DFT results

PBEsol predicts that ordered GaAs0.8P0.2 (Imm2, no. 44) (remark: doubtful) has a relative permittivity ε_r (electronic contribution, averaged over directions) of 13.22 and a mean long-wavelength refractive index of 3.635.
PBEsol gives ordered LiMg0.5Zn0.5N (R3m, no. 160) a B_0 of 112 GPa.
PET-OMAD-S (machine-learned potential) predicts that MgCdO2 (R-3m) (remark: without LO-TO splitting) has a highest Γ-point phonon frequency of 483 cm-1.
r²SCAN predicts that PbGe2Si5 (I-42m, no. 121) has an average electron effective mass of 0.24 m0.
vdW-DF-C09 predicts that LuScSi2O7 (C2) has a hole effective mass (harmonic mean over directions) of 2.815 m0.
PBEsol predicts that wurtzite GaP (P63mc) (+1.5% biaxial strain in the (11-20) plane) (remark: doubtful) has a relative permittivity ε_r (electronic contribution, averaged over directions) of 10.57 and a mean long-wavelength refractive index of 3.251. In the lab, unstrained GaP (F-43m) shows a refractive index of 3.31 (typical value). In the lab, unstrained GaP (cubic, F-43m) shows an electronic permittivity of 9.11.
HISS+SOC gives Be3Sr3Sb2AsH3 (R3, no. 146) a hole effective mass (harmonic mean over directions) of 0.508 m0, a Voigt–Reuss–Hill shear modulus of 45.77 GPa, a VRH-averaged elastic modulus E of 108.1 GPa, a maximum zone-centre phonon frequency ω_max of the modelled cell of 1514 cm-1, a ΔH_mix relative to SrBeAsH (P3m1) and SrBeSbH (P3m1) of 6.960 meV per atom and an isotropic Poisson ratio (VRH) of 0.181.
HSE06 gives AlNaRbCsH6 (F-43m, no. 216) (-1% biaxial strain in the (001) plane) a computed direct band gap of 3.647 eV.
r2SCAN+rVV10 predicts that AgZrHf2 (P4/mmm, no. 123) has an average DOS within approximately ±0.2 eV of the Fermi level of 0.740 states/eV per atom and a ⟨v_F⟩ of 3.052 10⁵ m/s.
HSE06 gives Ag3NaCl2I2 (C2, no. 5) an average electron effective mass of 0.29 m0.
HSE06 predicts that 2H-CuScO2 (+2% uniaxial strain along [0001]) has a computed band gap of 3.67 eV. In the lab, unstrained CuScO2 (phase not stated) shows an optical gap of 3.3 eV.
PBEsol gives NbRb2SeBr3F2 (Fmm2, no. 42) (remark: doubtful) a hole effective mass (harmonic mean over directions) of 1.232 m0.
HSEsol gives CuCo3Mo2 (R-3m, no. 166) a computed band gap of 0.00 eV.
DD-r2SCANH gives Mg5HgO6 (P-3m1) a computed band gap of 3.69 eV.
PBEsol gives ordered Na2LiP0.5Sb0.5 (Amm2, no. 38) a B_0 of 23 GPa.
r²SCAN gives ZrMn2Ti3Nb3Au3 (Cmm2) a crystal density of 9.746 g/cm^3, an average nearest-neighbor distance ⟨d_NN⟩ of 2.745 Å, a cell parameter a of 4.661 Å, a b of 14.09 Å, a c lattice constant of 6.302 Å and a mean interatomic distance between manganese and its 14 nearest neighbouring atoms of 3.003 Å.
HSE06 predicts that NiZr3O (Cmcm, no. 63) has an average volume per atom of 15.9 Å³/atom.
r²SCAN gives Ba4N2FCl (R-3m, no. 166) (remark: doubtful) a static dielectric constant κ of 72.1.
PBEsol predicts that pyrochlore V2Lu2O7 (at 6 GPa) has a minimum optical phonon frequency ω_min at the Γ point (imaginary modes negative) of -312.7 cm-1.
CHGNet 0.3.0 (machine-learned potential) gives BiSr2SbO6 (R-3, no. 148) an average volume per atom of 15.2 Å³/atom.
PBEsol+D3(BJ) predicts that GaAu3 (Pm-3m, no. 221) has a computed band gap of 0.00 eV.
PBEsol predicts that LiAlSiSe4 (I-4) has a minimum optical phonon frequency ω_min at the Γ point (imaginary modes negative) of 73.35 cm-1, a relative permittivity ε_r (electronic contribution, averaged over directions) of 6.082, a mean long-wavelength refractive index of 2.466 and an optical birefringence (extraordinary minus ordinary) of 0.085.
HSE06 predicts that AlNb8 (Fmmm, no. 69) has an average DOS within approximately ±0.2 eV of the Fermi level of 0.735 states/eV per atom.
r2SCAN-L gives PdSiTe (F-43m, no. 216) an average DOS within approximately ±0.2 eV of the Fermi level of 0.198 states/eV per atom and a ⟨v_F⟩ of 4.615 10⁵ m/s.
r²SCAN gives ZnCaSrAs2 (Cmc2_1, no. 36) a ΔH_f of -1.19 eV atom⁻¹.
r²SCAN predicts that InB3As2Sb2 (P-4m2) (remark: without LO-TO splitting) has a highest Γ-point phonon frequency of 613 cm-1.
HSE06+D3(BJ) predicts that Pt3SnZrSe10 (P3m1, no. 156) has an average volume per atom of 21.1 Å³/atom.
rVV10 predicts that Hf3Te2SH3Br3 (Cm, no. 8) (remark: doubtful) has an average electron effective mass of 0.59 m0.
PET-MAD-S 1.6 (machine-learned potential) predicts that ordered Zn0.25Cd0.75O (P-43m, no. 215) has a ΔH_mix relative to ZnO (F-43m) and CdO (F-43m) of 8.731 meV per atom.
LDA+SOC predicts that ordered MgS0.25Te0.5Se0.25 (Pm, no. 6) has a B_0 of 45 GPa.
PBEsol gives NaMgBi (F-43m) a ΔH_f of -0.33 eV atom⁻¹.
PBEsol predicts that Ga2LaSi2 (P-3m1, no. 164) has an average volume per atom of 21.2 Å³/atom.